First-principles data

compound	space group	method	enthalpy of mixing ΔH_mix from the P312 end members RbMgAsCl6 and RbMgAsBr6 [meV/atom]
RbMgAsBrCl5	P1	LDA	-1.915
AsBr5ClMgRb	P1	BEEF-vdW	-0.884